When the $\mathrm{Ge_{Al}}$ defect in alpha-Al$_{2}$O$_{3}$ (charge 0, spin 1/2, about C3 symmetry, nucleus: Al with 6 O at 1.85 to 1.97 Å, 3.59 Å from the atom with the most spin, mean of 3 alike) is calculated with r2SCAN on HSE06 geometries (remark: this charge is never the stable one; the isotropic part lacks core polarization), the ²⁷Al Fermi contact coupling A$_{iso}$ is 5.62 MHz and the b(²⁷Al) = (A$_{∥}$ − A$_{iso}$)/2 is 0.54 MHz.
We ran DD-PBE0 on HSE06 geometries on the $\mathrm{N_{Al}}$ defect in Al1 N1 (charge +3, spin 1/2, about Cs symmetry, nucleus: Al with 4 N at 1.87 to 1.91 Å, 1.91 Å from the atom with the most spin) (remark: the isotropic part lacks core polarization) and found that its ²⁷Al Fermi contact coupling A$_{iso}$ is -24.8 MHz and its b(²⁷Al) = (A$_{∥}$ − A$_{iso}$)/2 is 1.48 MHz.
We ran r2SCAN on HSE06 geometries on the ($\mathrm{Al_{Si}}$ + $\mathrm{H_{i}}$) complex in sinoite (Si$_{2}$N$_{2}$O) (charge -1, spin 1/2, about C1 symmetry, nucleus: Al with 1 O at 1.71 Å and 3 N at 1.83 to 1.84 Å, part of the defect, 3.29 Å from the atom with the most spin) (remark: this charge is never the stable one; the isotropic part lacks core polarization) and found that its ²⁷Al Fermi contact coupling A$_{iso}$ is -1.66 MHz and its b(²⁷Al) = (A$_{∥}$ − A$_{iso}$)/2 is 0.47 MHz.